When β-acetonitrile (C2H3N) (external pressure of 3 GPa) is calculated with evGW0@r2SCAN, the calculated lowest direct bandgap is 10.61 eV.